{"compound": "tetragonal (P4mm) PbZr0.5Ti0.5O3(001) sandwiched between short-circuited Au(001) electrodes", "system": "16 cation planes thick, ending in (Zr,Ti)O2 below and PbO above, ordered alloy, fcc Au strained to fit the film, abrupt single-domain model, at the bottom electrode", "method": "PBEsol with a finer k-mesh on r²SCAN+rVV10 geometries", "remark": "the same calculation in r2SCAN+rVV10 missed its lab check; sensitive to the k-mesh; includes any change in the interface's bonding", "Φ_n(P away from electrode) − Φ_n(P toward electrode) [eV]": 1.19}
{"compound": "intermediate in the gas-phase ligand metathesis IrCl3 + SiH(CH3)3 → IrHCl2 + SiCl(CH3)3", "system": "triplet, whose only reacting bonds are the old Ir-Cl and the new Ir-H", "method": "r²SCAN-D4//ωB97X-D3(BJ)", "remark": "not checked against measurements; strong spin-orbit coupling is left out", "298 K enthalpy referenced to the isolated reactants [kJ mol⁻¹]": -145.7}
{"compound": "tetragonal (P4mm) KNbO3(001) sandwiched between short-circuited V(001) electrodes", "system": "17 cation planes thick, ending in KO, bcc V strained to fit the film, started as one domain, polarity named as it started, at the interface that the polarization points toward", "method": "r²SCAN+rVV10", "remark": "not checked against measurements; the electrode is strained by up to 5.8%; the film split into two opposed domains, so its polarization and field are only means", "out-of-plane separation Δz between the film's outermost cations and the electrode's terminating plane [Å]": 2.46, "buckling of the first electrode layer [Å]": 0.56, "QTAIM charge per unit area on the closer half of the electrode [e/nm²]": 3.11, "average net charge on the film's outermost oxygen atoms from Bader analysis [e]": -1.22, "largest outward offset of the film's O from its terminal cation layer [Å]": 0.42}
{"compound": "CH2OH on acac-precovered Rh(111) (1.9 acac/nm²)", "system": "1.57 nm² cell, acac: acetylacetonate", "method": "optB88-vdW//rev-vdW-DF2", "remark": "the same calculation in rev-vdW-DF2 missed its lab check on clean surfaces", "formation energy w.r.t. CH4(g) + H2O(g) + H2(g) [eV]": 0.80}
{"compound": "EtSH adsorbed on β-Si3N4(0001) with 6.0 Cl and 6.0 NH per nm²", "system": "coverage 0.67 per nm², intact", "method": "r²SCAN+rVV10", "remark": "not checked against measurements", "adsorbate binding energy E_b (more negative = stronger binding) [eV]": -0.28}
{"compound": "monoclinic HfO2", "space_group": "P21/c, No. 14", "system": "defect pair of Mg on the Hf site and a H interstitial, net spin 1 μB at charge -2 and 0 μB at charge -3, in a metastable form at charge -2", "method": "HISS", "remark": "one charge is never the lowest (negative U); the pair isn't bound at some charges; this method missed its lab check", "ε(-2/-3) − E_v [eV]": 3.90, "E_c − ε(-2/-3) [eV]": 2.68}
{"compound": "CH4 on the Ni/Si-terminated (111) surface of NiSi at an initial CH3 coverage of 5.2 nm⁻²", "system": "1.16 nm² cell", "method": "RPBE//rev-vdW-DF2", "remark": "the same calculation in rev-vdW-DF2 missed its lab check on clean surfaces", "adsorption energy ΔE_ads (exothermic negative) [eV]": 0.08, "adsorption energy difference from the bare surface (positive if weaker) [eV]": 0.02}
{"compound": "ordered GeSe0.25S0.75", "space_group": "P-1, No. 2", "system": "Na on the Ge site, an ordered alloy, on the 2i site with 3 S neighbours at a mean 2.44 Å", "method": "r²SCAN+rVV10 with HSE06 band edges", "remark": "this method missed its lab check", "most positive thermodynamically stable charge state [e]": 0.00, "lowest value of q among the stable charge states [e]": -1}
{"compound": "AlN(10-10) passivated with one OH group on every outermost Al and one H atom on every outermost N", "system": "band of the Al-O stretch of O bonded to Al and Hf (mixed with the Hf-O stretch of O bonded to Al and Hf; one mode per cell) at the reacting site after the step O-H* + Hf(NMe2)4 → O-Hf(NMe2)3* + HNMe2, 0.9 nm² cell", "method": "r²SCAN+rVV10", "remark": "not checked against measurements; noisy force constants; the product may have lower forms", "infrared intensity per cell for polarization perpendicular to the surface [km/mol]": 180}
{"compound": "amorphous In-Ga oxide (In:Ga = 3:1)", "system": "O atom (bonded to 3 In; to 4 In without the defect; 2.68 Å from the defect) at an O vacancy (charge 0; the missing O was bonded to 4 In; nearest metals In at 1.7 Å, In at 2.2 Å, In at 2.4 Å, In at 2.8 Å and In at 3.3 Å)", "method": "DFT (r2SCAN)", "remark": "not checked against measurements; a learned potential made the glass; it may ionize in a larger cell; with the core hole its sign may differ", "O 1s binding energy shift in the initial-state approximation, relative to the O mean in the pristine film [eV]": -0.37, "O 1s binding energy shift in the initial-state approximation, relative to the same atom without the defect [eV]": 0.09}
{"compound": "hydrogen-free a-SiOC containing 9 at.% carbon (Si42C10O64 cell)", "system": "reaction Si-O + H2S → Si-SH + H-O of one molecule with one Si-O bond, at one 1.68 Å bond picked for a low transition state, with the attacked Si bonded to 3 O and 1 C, and the leaving O to 2 Si at an angle of 125° to the bond", "method": "r²SCAN on r²SCAN+rVV10 geometries", "remark": "not checked against measurements; the glass is a bond-switching model", "reactant complex energy with respect to the isolated molecule and the empty glass [eV]": -0.18}
{"compound": "2D NbOBr2 (monolayer, NbOI2 prototype)", "system": "at +2% strain along the metal-oxygen chain axis with the other axis held, uniform polarization reversal at fixed lattice", "method": "DFT-LDA", "remark": "not checked against measurements", "polarization reversal barrier [meV per 8-atom cell]": 23.53}
{"compound": "bilayer of a-Al2O3 on top of a-SiO2", "system": "O atom (bonded to 1 Si at 1.70 Å and 2 Al at 1.78 to 1.86 Å; 4.0 Å from the defect's centre; 0.6 Å into the amorphous Al2O3 from the interface) at an O vacancy with added 2 H (charge +4; 2.4 Å into the amorphous Al2O3 from the interface) in a stack", "method": "hybrid DFT (HSE06)", "remark": "one small model of the interface; includes a wider rearrangement of the stack; an unsure alignment; atoms move off their sites; the passivant doesn't stay bonded at the defect", "IAO-derived net atomic charge q(O) in the ground state [e]": -0.89}
{"compound": "Ga on In's site beside a vacancy of Se in free-standing monolayer InSe", "method": "r²SCAN+rVV10", "thermodynamically stable charge state with the Fermi level at mid-gap [e]": 0.00}
{"compound": "reaction Al(CH3)3* → Al(CH3)2* + CH3* on Al-terminated θ-CuAl2(001) precovered with 3.8 (Cp) per nm²", "system": "1.83 nm² cell", "method": "rev-vdW-DF2", "remark": "this method missed its lab check on clean surfaces' barriers; the surface itself rearranges; an adsorbed state may be short-lived; the barrier may be far too high, as the path may not begin at the reactant's lowest pose; the layer rearranges into a higher form than its reference, and a lower one may exist; the search may have missed a lower arrangement of the layer", "reverse barrier height, E_b,rev, from products at infinite separation on the surface [eV]": 0.57}
{"compound": "In-Ga-O in the amorphous phase (In:Ga at. ratio 1:5)", "system": "O atom (bonded to 2 In and 2 Ga; 3.84 Å from the defect) at interstitial H (charge -1; as a hydroxyl; nearest metals Ga at 2.2 Å, Ga at 2.3 Å, Ga at 2.3 Å, Ga at 2.6 Å and Ga at 2.7 Å)", "method": "LAK on r²SCAN geometries", "remark": "such values missed their lab check; a learned potential made the glass; metals trap two of the electrons, and in HSE06 such forms are almost never as stable as charge +1; includes a lasting rearrangement of the glass", "¹⁷O NMR quadrupolar coupling parameter C_Q [MHz]": 3.46}
{"compound": "gaseous HfMe", "system": "name: methylhafnium", "method": "binary-encounter-Bethe (BEB) theory on G0W0 levels//ωB97X-D3(BJ)", "remark": "not checked against measurements", "total electron ionization cross section at 8 eV [Å²]": 1.07, "total electron ionization cross section at 10 eV [Å²]": 2.43, "total electron ionization cross section at 12 eV [Å²]": 3.73, "total electron ionization cross section at 15 eV [Å²]": 5.40, "total electron ionization cross section at 20 eV [Å²]": 7.60, "total electron ionization cross section at 30 eV [Å²]": 9.82}
{"compound": "pristine Pt(111)", "system": "surface Pt atom (bonded to 9 Pt, and to O of the adsorbate; 0.1 Å above the adsorbate-free surface's top heavy atom; one of 3 alike) beside intact adsorbed RuO4, coverage 0.94 per nm²", "method": "PBEsol ΔSCF on r²SCAN+rVV10 geometries", "remark": "its lab check passed, but had no case like this", "E_B(Pt 4f7/2) (E_F = 0, calibrated to one experimental line) [eV]": 71.31, "Pt 4f7/2 core-level shift with respect to the substrate line [eV]": 0.25}
{"compound": "individual cobalt adatom on a two-monolayer pseudomorphic molybdenum film on Ta(110)", "method": "DFT (PBEsol)", "remark": "the same calculation in r2SCAN+rVV10 missed its lab check on metal adatoms; the added element's arrangement is assumed", "E_ad, free-atom reference (negative for exothermic adsorption) [eV]": -5.006}
{"compound": "W-doped Σ17(530)[001] symmetric tilt grain boundary in bcc Mo", "system": "substituting for Mo, 1.15 solute atoms per nm²", "method": "DFT (r2SCAN)", "remark": "the solute's site lies off the boundary plane", "d_min(W-Mo) [Å]": 2.67, "Bader-analysis charge state of the tungsten solute (negative = electrons gained) [e]": -0.16, "additional expansion perpendicular to the boundary plane vs. the clean boundary [Å]": 0.00}
{"compound": "4H-SiC", "space_group": "P63mc, No. 186", "system": "Nb on the Si site, 4H polytype, charge -1, spin 1, on the quasi-cubic site of Si, about C3v symmetry, nucleus: Si with 4 C at 1.83 to 1.90 Å, 3.13 Å from the atom with the most spin, mean of 6 alike", "method": "r²SCAN on HSE06 geometries", "remark": "the isotropic part lacks core polarization", "²⁹Si isotropic hf coupling (A_xx + A_yy + A_zz)/3 [MHz]": -25.4, "anisotropic HF interaction constant b for ²⁹Si (defined by A∥ = a + 2b) [MHz]": -1.15}
{"compound": "ScPtGa", "space_group": "Pnma", "system": "(011) top surface, current along [100], single crystal with fully diffuse surfaces", "method": "r²SCAN + a Boltzmann size-effect model", "remark": "not checked against measurements; its bulk resistivity comes from a calculation that missed its lab check", "295 K resistivity of a square nanowire, 5 nm × 5 nm cross-section [μΩ·cm]": 34.5, "295 K resistivity of a square nanowire, 10 nm × 10 nm cross-section [μΩ·cm]": 28.2, "295 K resistivity of a square nanowire, 20 nm × 20 nm cross-section [μΩ·cm]": 25.0}
{"compound": "TiSi2", "space_group": "Cmcm", "system": "C49 structure, axes a < c < b, in shear on (010) along [001], other stresses relaxed", "method": "DFT (r2SCAN)", "τ_true(γ = 18.5%) [GPa]": 16.4, "τ_true(γ = 19.2%) [GPa]": 16.4, "τ_true(γ = 20.1%) [GPa]": 16.2, "τ_true(γ = 21%) [GPa]": 15.6}
{"compound": "γ-InSe (R3m) with Zn on 6.25% of the In sites (1.1×10²¹ cm⁻³)", "system": "bulk layered crystal, periodic array of neutral dopants, site beside 3 Se and 1 In (in its layer's lower half, along z), at the undoped r2SCAN+rVV10 lattice, site symmetry 3m, no spin-orbit coupling", "method": "LAK on r²SCAN+rVV10 geometries", "remark": "not checked against measurements; another form is close in energy, and other methods may prefer it", "fraction of the conduction band edge state on zinc [%]": 1.2, "conduction band edge spin splitting (minority minus majority) [eV]": 0.014}
{"compound": "OH-terminated a-InGaZnO4, reconstructed, then dosed with HF at 3.4 nm⁻²", "system": "recoil ejection of ZnF from the surface, kick along the outward normal to the group ZnF as a whole with ligands that it shared with its neighbours, which has 3 Zn-O and 1 F-Zn bonds to the surface and whose Zn lies 1.29 Å below the highest atom, 1.16 nm² cell at 0 K, one trajectory after a recoil of 8.927 eV, the departing fragment being the kicked atoms with any ligands that hung on them, less any that have broken away", "method": "r²SCAN molecular dynamics", "remark": "may be off, as the trajectory didn't conserve energy well; a learned potential made the glass", "restoring force on the departing fragment at 119.8 fs [eV/Å]": -2.06, "restoring force on the departing fragment at 154.3 fs [eV/Å]": 2.40, "restoring force on the departing fragment at 203.78 fs [eV/Å]": 2.57}
{"compound": "Zn(C2H5)2/Ir(111) precovered with hfac at a density of 1.9 nm⁻²", "system": "1.61 nm² cell, hfac: hexafluoroacetylacetonate", "method": "rev-vdW-DF2", "remark": "this method missed its lab check on clean surfaces; an adsorbed state may be short-lived; it may split as it lands; the clean surface's cell may differ in width", "adsorption energy difference from the bare surface (positive if weaker) [eV]": 0.06}
{"compound": "amorphous Al2O3 capacitor with Mo(110) electrodes and 6.2 excess O atoms per nm²", "system": "Mo atom (bonded to 1 O at 2.08 Å, 1 H at 2.13 Å and 6 Mo at 2.58 to 3.20 Å; bonded to the added H; in the electrode's outer plane) at H on O's site (1.0 Å outside the electrode's outer plane) in a stack", "method": "LAK ΔSCF on r²SCAN geometries", "remark": "atoms' shifts narrowly missed their lab check; one small model of the interface; the stack has a lower, rebuilt form", "ΔE_B(Mo 3d) relative to the same atom in the defect-free system [eV]": -0.19}
{"compound": "two-HF pathway for Ga–O cleavage in the Ga(OH)2(H2O)-OGa(OH)2(H2O) model of Ga2O3 in aqueous solution", "system": "3 further explicit waters, etchant at 1 mol/L, its parts already together, a path on which the metal first binds the new group", "method": "ωB97M-V/SMD//B3LYP-D4", "remark": "this method missed its lab check; the metal has fewer neighbors than in many solids, so may react far more easily than its film; the metal may hold too few waters; ωB97M-V's barriers on metals are below measured ones; forms with a further bridge, which can be much lower, were left out", "gas-phase electronic contribution to the activation free energy at 25 °C [kJ mol⁻¹]": 9.8, "continuum solvation term of the activation Gibbs energy ΔG‡ at 25 °C [kJ mol⁻¹]": 25.9, "ZPE correction to the activation free energy at 25 °C [kJ mol⁻¹]": -0.5, "thermal enthalpy contribution to ΔG‡ at 25 °C [kJ mol⁻¹]": -3.1, "−TΔS‡ at 25 °C [kJ mol⁻¹]": 6.5}
{"compound": "near-interface In_As in the HfO2/In-terminated InAs(001) system", "system": "8.2 Å into the InAs from interface 1, the upper cation-terminated (001) face of InAs against HfO2, at a site bonded to 4 In", "method": "hybrid DFT (HSE06)", "remark": "one site in one model", "M_tot (spin) for charge state -1 [μB]": 1, "nearest-neighbor distance of the In atom, to In, charge state -1 [Å]": 2.692, "IAO charge of the In atom, charge state -1 [e]": -0.28, "largest atomic Hirshfeld spin population, on In, charge state -1 [μB]": 0.24}
{"compound": "SiH(CH3)3* → SiH(CH3)2* + CH3* on ruthenium(0001) with a preadsorbed acac layer of 2.5 acac per nm²", "system": "1.59 nm² cell, acac: acetylacetonate", "method": "optB88-vdW//rev-vdW-DF2", "remark": "the same calculation in rev-vdW-DF2 missed its lab check on clean surfaces' barriers; the saddle has no imaginary mode on a rigid slab; any barrier to entering the layer is left out; DFT didn't follow the whole path; an earlier saddle may be higher", "apparent activation energy relative to the gas-phase reactant [eV]": 0.25}
{"compound": "(2×1)-reconstructed Si(100) surface with each dimer capped by one NH2 and one H and all NH2 on the same side of the row", "system": "band of the C-H stretch of CH2 bonded to C and N (the higher in wavenumber of 2 such; 3 modes per cell) at the reacting site after the step N-H* + Hf(NEtMe)4 → N-Hf(NEtMe)3* + HNEtMe, 1.2 nm² cell", "method": "DFT (PBEsol)", "remark": "not checked against measurements; the product may have lower forms", "infrared intensity per cell for polarization perpendicular to the surface [km/mol]": 5.9}
{"compound": "Co", "space_group": "Fm-3m", "system": "step along [011] on the (100) surface, unreconstructed, one layer high, from the vicinal (11 -1 1) surface with terraces 13.5 Å wide", "method": "DFT (PBEsol)", "reduction in step energy per period due to relaxation [meV]": 40, "total coordination deficit per step period relative to the terraces (r_cut = 2.94 Å)": 1, "period along the step edge [Å]": 2.45, "step height [Å]": 1.73}